Computed values

Crystal	Symmetry	Functional	Remark	net magnetic moment μ [μB/atom]
orthorhombic SrV3NSe4	Pmmn	r2SCAN+rVV10	-	0.0
hexagonal BaSrGa2Se5	P63/m	r²SCAN	-	0.0
hexagonal Ni2InSb3	P-6m2	r2SCAN+rVV10	-	0.0
tetragonal Co2NiGa4	I4/mmm	r²SCAN	-	0.0
tetragonal Pd2Au2MoTe5	P4/mmm	r2SCAN+rVV10	-	0.2
monoclinic Fe2PdS4	C2/c	r2SCAN+rVV10	-	0.0
monoclinic BiNbReO6	P21/c	HSE	-	0.0
tetragonal Mg7Mn4AlH24	P-42m	r²SCAN	-	0.0
rhombohedral Ta2MoFe6	R-3m	r²SCAN	-	1.6
LiAsF6	R-3	r2SCAN+rVV10	-	0.0
monoclinic LaGa3O3	P21/m	r²SCAN	-	0.0
hexagonal LiCl	P63/mmc	r²SCAN	-	0.0
triclinic CuTiO2(TeO3)	P-1	r2SCAN+rVV10	the magnetic order is undecided	0.1
NiSn2Te3	P63/mmc	r2SCAN+rVV10	-	0.0
tetragonal LiCa2BiO	P4/mmm	r2SCAN+rVV10	-	0.0
NbWCo4	F-43m	r²SCAN	-	1.2
MgMn4Ge3	Cmcm	r²SCAN	-	0.0
rhombohedral Co6Pd3Se8	R-3m	r²SCAN	-	0.0
trigonal TiBe3O	P3	r²SCAN	the magnetic order is undecided	0.2
orthorhombic NiAl3SiN5	P2221	r²SCAN	-	0.0
trigonal Cr2Mo4O9	P-3c1	HSE	-	0.0
tetragonal ErMn3B	P4mm	r²SCAN	4f moments left out	1.7
Fr2Te	Fm-3m	r2SCAN+rVV10	-	0.0
orthorhombic YMg3N3	Pnma	r²SCAN	-	0.0
orthorhombic Ag2HfGeO5	Pna21	r2SCAN+rVV10	-	0.0
orthorhombic LiMnSBr	Pmn21	r2SCAN+U+rVV10	-	0.0
orthorhombic TaNF2	Pmc21	r2SCAN+rVV10	-	0.0
monoclinic MnSnS2	C2/c	r2SCAN+rVV10	-	0.0
trigonal Mg2O(CN2)	P-3m1	r2SCAN+rVV10	-	0.0
trigonal FeHgSn2	P-3m1	r²SCAN	the magnetic order is undecided	0.0
cubic LiFeRh2	Fm-3m	r²SCAN	-	0.0
orthorhombic Cs2BaTiSe5	P212121	rev-vdW-DF2	-	0.0